Simulation summary

C18H8N4O2 (space group No. 12) | r²SCAN+D4 (remark: doubtful) | harmonic mean of the directional hole effective masses 1.951 mₑ